α-cristobalite SiO2 (101) with silanol number α_OH = 4.9 nm⁻² (single silanols), C atom (bonded to 3 H and Al; C-Al 1.99 Å; one of 2 alike) of intact adsorbed AlMe3, at a coverage of 0.61/nm² / r²SCAN ΔSCF on r²SCAN+rVV10 geometries (remark: its lab check passed, but had no case like this) / E_B(C 1s) (adsorbate-free surface E_vac = 0, calibrated to one experimental line) 288.54 eV